Computed values

Calculations on Fe2CoGe [P4/mmm] with PBEsol+DMFT yield a largest lasting moment of a d shell in the paramagnet of 1.698 μB and a largest instantaneous moment of a d shell of 2.259 μB.
Calculations on InAl₂AsSb₂(010) surface [Imm2] (thickness t = 12.9 Å) with HISS+SOC yield an ionization energy of 5.45 eV.
With hybrid DFT (HSE06), we obtain for neutral interstitial Pt (Ptᵢ) in Sr₃NiPtO₆ [R3̄c] (44-atom host supercell) a calculated widest gap near the Fermi level of 2.545 eV, a calculated gap between filled and empty levels of 2.545 eV, a net spin moment of the cell of 8 μB and a largest spin moment on one atom of 1.729 μB.
Calculations on a neutral Pb monovacancy (V_Pb) (next to 6 Se) in ordered PbSn₄Se₂.₅Te₂.₅ [P1] (40-atom host supercell) with hybrid DFT (HSE06) yield a calculated widest gap near the Fermi level of 0.365 eV and a calculated gap between filled and empty levels of 0.000 eV.
With hybrid DFT (HSE06), we obtain for a Br dopant on a S site (Br_S) (site 1 of 2) in ordered CdS₀.₇₅Se₀.₂₅ [P4̄m2] (site fraction 1/12) a calculated widest gap near the Fermi level of 1.735 eV and a calculated gap between filled and empty levels of 0.000 eV.
Calculations on ordered Ta₁.₅Nb₁.₅Pt [R32] with DFT (r2SCAN) yield a density of states within about 0.4 eV of the Fermi level of 0.968 states/eV per atom.
Calculations on Ag₂PO₄ [Fddd] with DFT (r2SCAN) yield a density of states within about 0.4 eV of the Fermi level of 0.334 states/eV per atom.
With r2SCAN+SOC, we obtain for the (010) surface of CuBSSe [Cc] (10.8 Å film) (remark: doubtful: it includes the strain energy of another functional's geometry) a surface energy of 0.36 J/m2.